Q: What does r²SCAN+rVV10 give for barium and tungsten co-doped Hf$_{0.5}$Zr$_{0.5}$O$_{2}$, antipolar orthorhombic phase (Pbca), at 6.25% and 6.25% of cation sites, respectively (stress-free, one quasi-random Hf14Zr14Ba2W2O64 cell)?
A: The effective coordination number of W is 6.5, the mean bond length of W is 1.981 Å, the effective coordination number of O is 3.2 and the mean bond length of O is 2.125 Å.

Task: estimate the r²SCAN+rVV10 result for tetragonal (P42/nmc) Hf$_{0.5}$Zr$_{0.5}$O$_{2}$ co-doped with 6.25 at.% Y and 3.12 at.% W (cation basis) (stress-free, one quasi-random Zr15Hf14Y2WO64 cell).
Answer: effective coordination number of W 4.5, mean bond length of W 1.854 Å, effective coordination number of O 3.3 and mean bond length of O 2.136 Å